Simulation summary

formula & space group & system & theory & remark & result \\
\hline
rhombohedral CuYSTe & No. 166 & - & HSE12 & - & calculated electronic band gap 2.26 eV \\
tetragonal Li$_3$SbS$_4$ (lithium tetrathioantimonate) & No. 121 & - & r2SCAN+D3(BJ)-ATM & - & low-frequency dielectric constant 6.5 \\
tetragonal SnNi$_2$Au$_2$Sb & No. 107 & - & LDA & - & average DOS within approximately ±0.2 eV of the Fermi level 0.648 states/eV per atom \\
hexagonal CdHOBr & No. 186 & - & r²SCAN & - & cell volume per atom 16.4 Å3/atom \\
rhombohedral GaBP$_2$ & No. 160 & [1$\bar{1}$00] axis strained by +3%, remaining dimensions unchanged & r2SCAN+D3(BJ) & - & average nearest-neighbour interatomic distance 2.076 Å; smallest first-neighbour distance of phosphorus 1.960 Å; longest P bond length in the first coordination shell 2.338 Å \\
PbCdSn2Se4 & C2/m & -1.5% biaxial strain in the (010) plane & r²SCAN & - & total energy per atom referenced to zero strain 3.364 meV atom⁻¹; average of the two in-plane principal stresses (tension taken as positive) -1.377 GPa \\
trigonal In$_2$Ni$_9$Sb & No. 164 & - & PBEsol & - & total magnetic moment per atom 0.03 μB per atom \\
monoclinic SnPbSTe & No. 11 & - & r2SCAN+rVV10+SOC & - & calculated electronic band gap 0.22 eV \\
orthorhombic Ti$_3$Sc & No. 63 & - & mBEEF & doubtful: it includes the strain energy of another functional's geometry & enthalpy of formation 0.06 eV per atom \\
M'-type gadolinium orthotantalate & - & +4.5% [010]/[100] shear strain & HSE06 & - & minimum optical phonon frequency ω$_{min}$ at the Γ point (imaginary modes negative) 102.9 cm⁻¹ \\
trigonal Ga$_2$Zn$_2$MgBa & No. 164 & - & PBEsol+D3(BJ) & - & cell volume per atom 20.6 Å3/atom \\
rhombohedral InCsC$_2$S$_6$ & No. 148 & - & PBEsol & - & minimum optical phonon frequency ω$_{min}$ at the Γ point (imaginary modes negative) 26.46 cm⁻¹ \\